First-principles data

We ran DFT-PBE on WC-type TaAs (under biaxial strain of +3% in the (0001) plane) and found that its density of states within about 0.2 eV of the Fermi level is 0.176 states/eV per atom, its mean Fermi velocity is 3.649 10⁵ m/s, its energy relative to the unstrained cell is 21.82 meV/atom and its mean in-plane stress, positive in tension is 6.437 GPa.